{"formula": "orthorhombic Pd3AsS5", "sg": "P212121, #19", "xc": "r2SCAN", "density [g/cm³]": 5.51, "energy above competing phases [meV/atom]": 43, "cohesive energy [eV/atom]": 3.65, "states at Fermi level [per eV per atom]": 0.23}
{"formula": "half-Heusler ThPtSn", "xc": "r2SCAN", "density [g/cm³]": 11.54, "energy above competing phases [meV/atom]": -111, "cohesive energy [eV/atom]": 6.11}
{"formula": "W2NiRhB2", "sg": "Pmn21", "xc": "r2SCAN", "density [g/cm³]": 13.94, "energy above competing phases [meV/atom]": 105, "cohesive energy [eV/atom]": 6.71, "states at Fermi level [per eV per atom]": 0.40}
{"formula": "hexagonal Ca12Sb3(BO3)4As", "sg": "P63/mmc, #194", "xc": "r2SCAN", "density [g/cm³]": 3.35, "energy above competing phases [meV/atom]": 3, "cohesive energy [eV/atom]": 5.55}
{"formula": "Ca2AgN", "sg": "Cmcm", "xc": "PBEsol", "density [g/cm³]": 4.27, "energy above competing phases [meV/atom]": 5, "states at Fermi level [per eV per atom]": 0.14}
{"formula": "tetragonal CsRb5Mg5Br2Cl14", "sg": "I4mm, #107", "xc": "r²SCAN+rVV10", "density [g/cm³]": 3.12, "energy above competing phases [meV/atom]": 25, "cohesive energy [eV/atom]": 3.54}
{"formula": "hexagonal TiVGaC", "sg": "P63mc, #186", "xc": "r2SCAN", "density [g/cm³]": 5.96, "energy above competing phases [meV/atom]": -6, "cohesive energy [eV/atom]": 5.68, "states at Fermi level [per eV per atom]": 0.38}
{"formula": "trigonal NiAuIn3", "sg": "P3m1, #156", "xc": "r²SCAN+rVV10", "density [g/cm³]": 10.22, "energy above competing phases [meV/atom]": 87, "cohesive energy [eV/atom]": 3.51, "states at Fermi level [per eV per atom]": 0.25}
{"formula": "Ta41Sb8Se8", "sg": "P4/mmm", "xc": "r2SCAN", "density [g/cm³]": 12.55, "energy above competing phases [meV/atom]": 75, "cohesive energy [eV/atom]": 6.68, "states at Fermi level [per eV per atom]": 0.52}
{"formula": "tetragonal BaPt5Si", "sg": "P4/mmm, #123", "xc": "r2SCAN", "density [g/cm³]": 15.04, "energy above competing phases [meV/atom]": 334, "cohesive energy [eV/atom]": 5.42, "states at Fermi level [per eV per atom]": 0.36}
{"formula": "hexagonal K3Zn6N5", "sg": "P63/mmc, #194", "xc": "r²SCAN+rVV10", "density [g/cm³]": 2.96, "energy above competing phases [meV/atom]": 342, "cohesive energy [eV/atom]": 2.48}
{"formula": "L12 YAl3", "sg": "Pm-3m", "experiment": "YAl3 (hexagonal, high-temperature): density 3.6 g/cm³", "xc": "r2SCAN", "density [g/cm³]": 3.69, "energy above competing phases [meV/atom]": 29, "cohesive energy [eV/atom]": 4.16, "states at Fermi level [per eV per atom]": 0.27}
{"formula": "triclinic Li18ScHf3Zr5N17", "sg": "P1, #1", "xc": "r2SCAN", "density [g/cm³]": 5.13, "energy above competing phases [meV/atom]": 32, "cohesive energy [eV/atom]": 4.94}
{"formula": "RbZr4Cl5", "sg": "P2/c", "xc": "r²SCAN+rVV10", "density [g/cm³]": 4.18, "energy above competing phases [meV/atom]": 24, "cohesive energy [eV/atom]": 4.83, "states at Fermi level [per eV per atom]": 0.10}
{"formula": "cubic GeWO4", "sg": "P213, #198", "xc": "r2SCAN", "density [g/cm³]": 5.49, "cohesive energy [eV/atom]": 5.76}
{"formula": "tetragonal FeCo5Al4", "sg": "P4/mmm, #123", "xc": "r2SCAN", "density [g/cm³]": 6.69, "energy above competing phases [meV/atom]": 16, "cohesive energy [eV/atom]": 4.73, "states at Fermi level [per eV per atom]": 0.22}
{"formula": "KCuHfS3", "sg": "Cmcm", "xc": "r²SCAN+rVV10", "density [g/cm³]": 5.01, "energy above competing phases [meV/atom]": -91, "cohesive energy [eV/atom]": 4.98}
{"formula": "trigonal Sr7BeTa32O88", "sg": "P3, #143", "xc": "r2SCAN", "density [g/cm³]": 7.77, "energy above competing phases [meV/atom]": 17, "cohesive energy [eV/atom]": 7.26}
{"formula": "monoclinic ScGa7N8", "sg": "Cm, #8", "xc": "r2SCAN", "density [g/cm³]": 5.70, "energy above competing phases [meV/atom]": 71, "cohesive energy [eV/atom]": 4.66}
{"formula": "Mg24Zn4CrV3O32", "sg": "Fmmm", "xc": "r²SCAN+U", "density [g/cm³]": 4.27, "energy above competing phases [meV/atom]": 68}
{"formula": "orthorhombic UReB4", "sg": "Cmmm, #65", "xc": "r2SCAN", "density [g/cm³]": 12.55, "energy above competing phases [meV/atom]": -10, "states at Fermi level [per eV per atom]": 0.33}
{"formula": "tetragonal VZn", "sg": "P4/nmm, #129", "xc": "r2SCAN", "density [g/cm³]": 6.88, "energy above competing phases [meV/atom]": 122, "cohesive energy [eV/atom]": 3.02, "states at Fermi level [per eV per atom]": 0.62}
{"formula": "orthorhombic CdInF3", "sg": "Pnma, #62", "xc": "r²SCAN+rVV10", "density [g/cm³]": 5.69, "energy above competing phases [meV/atom]": 90, "cohesive energy [eV/atom]": 3.51}
{"formula": "tetragonal Y2Os3Si5", "sg": "P4/mnc, #128", "xc": "r2SCAN", "density [g/cm³]": 9.10, "energy above competing phases [meV/atom]": -32, "cohesive energy [eV/atom]": 6.37, "states at Fermi level [per eV per atom]": 0.26}